Computed values

Within DD-r2SCANH with spin-orbit coupling, LaSi3N5 [No. 19] is found to have an Eg^dir − Eg (DD-r2SCANH) of 0.07 eV.
Within r2SCAN+rVV10, Ti2O3(OH)2·2H2O [Fmm2] is found to have an E_form of -1.9 eV/atom.
Bi2TeSe2 [No. 160] was studied in HSE06+D3, where its magnetization M equals 0.0 μB per atom.
GaLiO2 [No. 33] was studied in DFT-HSE06, where its magnetization M equals 0.0 μB per atom.